DFT results

Crystal & System & Functional & Remark & Result \\
\hline
isolated slab with 6 metal-atom layers built from bulk ferroelectric Pca21 ZrO₂ in the (010) orientation & 2×1 surface cell, polar axis c, bare, 1 La on the Zr sublattice and 1 interstitial H per 54 Å² cell, dopants in the outermost cation layer & LDA on r2SCAN+rVV10 geometries & not checked against measurements & doping reaction energy (reactants: H₂O and hexagonal La₂O₃, by-product: monoclinic ZrO₂) -2.209 eV per La; vacuum-level step change ΔΔE_vac (doped minus undoped, dopant side minus opposite side) -1.64 eV \\
isolated slab with 6 metal-atom layers built from bulk ferroelectric Pca21 HfO₂ in the (010) orientation & polar axis c, 2×1 cell, bare, doped with 2 La for Hf and 1 O vacancy per 53 Å² cell, dopants in the outermost cation layer at the face with the higher vacuum level before doping & LDA on r2SCAN+rVV10 geometries & not checked against measurements; includes a lasting rearrangement of the host & energy of solution of lanthanum from hexagonal La₂O₃, forming monoclinic HfO₂ -0.780 eV per La; dopant-induced change in the vacuum energy difference across the slab (surface with higher E_vac before doping minus the opposite surface) -2.22 eV \\